DFT results

[optB88-vdW] Sn2PbCdSeTe3 [Pmmm]: density of states within about 0.4 eV of the Fermi level = 0.136 states/eV per atom